Computed values

compound; space group; system; functional; remark; result; experiment
osmium; No. 194; freestanding 0.65 nm (0001) film, 3 atomic layers, with 7.7 N atoms/nm² adsorbed in an ordered layer on the top face; r²SCAN; not checked against measurements; adsorption energy per N atom (against ½ N2, negative if bound, without zero-point energy) -0.35 eV; -
Zr substituting for Al at the Σ5 (210)[001] symmetric tilt grain boundary in CsCl-type NiAl; -; one Zr atom per 0.37 nm² of boundary, pulled along its normal at 0 K with the lateral lattice held, 88-site bicrystal 5.7 Å across at its narrowest with boundaries 14 Å apart; r²SCAN; "not checked against measurements; too small to tell from the scatter between runs"; change in the ideal tensile strength from the clean boundary's -0.8 %; -
clean β-Si3N4(0001) surface; -; band of the symmetric C-H stretch of CH3 bonded to Si (one mode per cell) at the reacting site after the step SiMe3(NMe2) → SiMe3* + NMe2*, 1.5 nm² cell; r²SCAN+rVV10; "such values missed their lab check in r2SCAN+rVV10; the product may have lower forms"; "harmonic wavenumber 3018 cm-1; anharmonic wavenumber (Morse estimate) 2893 cm-1; harmonic wavenumber with D in place of H 2173 cm-1"; -
oxygen vacancy near the a-HfO2/a-SiO2 interface (model 2); -; 0.3 Å into the amorphous HfO2 from interface 1, total charge 0, reaction: the O vacancy + H2 → 2 H on its cations; r²SCAN+rVV10; "one path at one site in one model; the H2 is bound to the site; may include a change elsewhere in the stack; not checked against measurements"; energy of the final state relative to the neutral site alone and H2 in the gas -0.54 eV; -
bare Cu(111); -; "N atom (in C8H24N4Ta; bonded to 2 C and Ta; one of 4 alike) of the adsorbed product of the step Ta(NMe2)5 → Ta(NMe2)4* + NMe2*, coverage 1.14 per nm²"; RPBE ΔSCF on r²SCAN+rVV10 geometries; "not checked against measurements; the product may have lower forms; the hole is probably overscreened in this small cell"; core-level N 1s binding-energy shift (relative to N bonded to 2 C and Ta in gaseous Ta(NMe2)5, a mean over 5 such atoms, after adding the adsorbate-free surface's work function) 0.78 eV; -
amorphous phase of GeS2; -; one CO2 molecule, at one cell's bottleneck, centred 1.87 Å from the nearest atom of the undisturbed glass, closest contact O to S 2.87 Å; PBE0-D3(BJ) on r²SCAN+rVV10 geometries; "not checked against measurements; a learned potential made the glass; a structure isn't fully relaxed"; barrier to diffusion (highest point of the easiest path through the glass, relative to the lowest site) 0.67 eV; -
gaseous MoCl4(NH2); -; name: amidotetrachloromolybdenum; G0W0@ωB97X-D3(BJ)//ωB97X-D3(BJ); not checked against measurements; "binding energy of occupied level 19 (counted from the highest, with levels of like energy grouped) 24.5 eV; binding energy of occupied level 20 (counted from the highest, with levels of like energy grouped) 25.2 eV; binding energy of occupied level 21 (counted from the highest, with levels of like energy grouped) 27.6 eV"; -
Ni2Al3; No. 164; freestanding 2.84 nm (10-10) film, 25 atomic layers, both faces Al-terminated, 300 K, current along [1-210]; RPBE on rescaled r²SCAN geometries; not checked against measurements; "ballistic conductance per width 19.4 G₀/nm; ballistic conductance per cross-sectional area 0.521 ×10¹⁵ S/m²; ratio to the bulk's ballistic conductance per area 0.904; ratio to the bulk's conductivity (at the same constant relaxation time) 0.776"; -
amorphous In-Zn-O with In:Zn = 5:1; -; "O atom (bonded to 3 In; 3.75 Å from the defect) at interstitial H (charge -1; as H on metal; nearest metals In at 1.8 Å, In at 2.1 Å, In at 2.8 Å, In at 3.1 Å and In at 3.2 Å)"; LAK on r²SCAN geometries; "such values missed their lab check; a learned potential made the glass; usually not the lowest form at this charge"; quadrupole coupling C_Q of ¹⁷O 4.41 MHz; -
Si replacing Ti in the TiN(001)/m-HfO2(010)/TiN(001) stack with 7.5 additional O per square nanometre; -; in the electrode's outer plane at interface 1, at a site bonded to 5 N + 1 O, 9.4×10¹³ per cm²; r²SCAN; "one site in one model; not checked against measurements"; formation energy at the electrode's Fermi level (against Si and hcp Ti) 2.86 eV; -
sapphire (aluminium oxide); -; Tc_Al, charge +2, spin 1, about C1 symmetry, nucleus: Al with 6 O at 1.79 to 2.12 Å, 2.88 Å from the atom with the most spin; HSE06; -; "quadrupole coupling eQVzz/h of ²⁷Al -3.86 MHz; field-gradient asymmetry η 0.46; net spin on the atom (in its Voronoi cell) 0.003 electrons; net s spin on the atom (in its PAW sphere) 0.001 electrons; net p spin on the atom (in its PAW sphere) 0.001 electrons"; -
titanium silicocarbide; No. 194; H_i, most stable site, H next to 2 Ti and 3 Si; r²SCAN; rough, from a coarse k-mesh; relaxation volume 1.4 Å³; -
dissociation of adsorbed SiClF3 into adsorbed SiClF2 and F on the Si/Ti-terminated Ti5Si3(0001) surface; -; -; optB88-vdW//rev-vdW-DF2; "the same calculation in rev-vdW-DF2 missed its lab check; the program warned about an electronic state; the barrier may be too low, as DFT didn't follow the whole path"; "activation barrier from the adsorbed reactant 0.11 eV; energy of the transition state relative to the gas-phase reactant -1.75 eV"; -
the reaction SiH* → H* + Si* on Si-terminated Mo3Si(110) precovered with 14.8 Si per nm²; -; 1.35 nm² cell; rev-vdW-DF2; "this method missed its lab check on clean surfaces' barriers; the surface itself rearranges; the layer has a lower arrangement that the search missed"; reverse activation barrier from the separately adsorbed products 0.77 eV; -
Al(111) with no preadsorbed species; -; "band of the rock of CH3 bonded to N (mixed with the antisymmetric deformation of CH3 bonded to N; the highest in wavenumber of 3 such; 4 modes per cell) at the reacting site after the step Hf(NMe2)4 → Hf(NMe2)3* + NMe2*, 1.1 nm² cell"; r²SCAN+rVV10; the product may have lower forms; share of the named motion in the band 67 %; -
Y3Al5O12 garnet; -; Ce_Y; HSE06; "a charge may not be stable; the carriers may be the host's own; not checked against measurements"; lowest stable charge -1 e; -
reaction H3PO4 + TiF3(OSi(OH)3) → TiF3(OP(O)(OH)2) + Si(OH)4 in aqueous solution; -; undissociated molecules at 1 mol/L in pure water, no explicit solvent; DLPNO-CCSD(T)/CBS//B3LYP-D4 plus ωB97M-V/SMD solvation; checked against only a few measurements; Gibbs energy of reaction at 25 °C 9.6 kJ/mol; -
bixbyite indium sesquioxide; No. 206; H_i–C_O center, net spin 0 μB at charge +3 and 1 μB at charge +2, in a metastable form at charge +3; HISS; "it has rearranged away from the named sites; one charge is never the lowest (negative U)"; "mass-weighted displacement ΔQ between the charge states (+3/+2) 4.16 amu^½ Å; largest displacement of an atom between the charge states (+3/+2) 0.41 Å"; -
(553)-oriented platinum surface; No. 225; unreconstructed, vicinal to (111); GGA-PBEsol; not checked against measurements; surface energy 2.0 J/m²; Pt (Fm-3m): mean surface energy = 2.28 J/m² (solid at melting point)
HBr on Si-H-terminated α-cristobalite SiO2(101) (4.9 Si-H per nm²); -; coverage 0.61 per nm², intact; r²SCAN+rVV10; not checked against measurements; adsorption energy (negative if bound) -0.25 eV; -
titanium; No. 194; P_i, most stable site, P next to 6 Ti; r²SCAN; -; "vibrational energy ħω of P in the fixed host (lowest of three modes) 47 meV; vibrational energy ħω of P in the fixed host (middle of three modes) 47 meV; vibrational energy ħω of P in the fixed host (highest of three modes) 52 meV"; -
gaseous CrO2Et2; -; name: diethyldioxochromium; binary-encounter-Bethe (BEB) theory on G0W0 levels//ωB97X-D3(BJ); not checked against measurements; "electron-impact ionization rate coefficient (Maxwellian electrons, kT = 2 eV) 2.9e-16 m³/s; electron-impact ionization rate coefficient (Maxwellian electrons, kT = 3 eV) 2.8e-15 m³/s; electron-impact ionization rate coefficient (Maxwellian electrons, kT = 5 eV) 2.1e-14 m³/s; electron-impact ionization rate coefficient (Maxwellian electrons, kT = 10 eV) 1.2e-13 m³/s"; -
free-standing SnO2 in the rutile structure (P42/mnm, (110) slab, thickness = 6 cation layers); -; 2×1 cell, bare, doped with 1 Ge for Sn per 43 Å² cell, dopants in the second cation layer; r²SCAN+rVV10; not checked against measurements; "mean effective coordination number of Ge 6.0; mean bond length of Ge 1.939 Å; mean Bader charge of Ge 2.53 e; mean change in the bond vectors far from the dopants 0.01 Å"; -
gas-phase conversion of SiH2IN(CH3)2 to SiHI2N(CH3)2 via protonolysis by HI with release of H2; -; -; CCSD(T)//ωB97X-D3(BJ); -; reaction enthalpy at 298 K -69.1 kJ/mol; -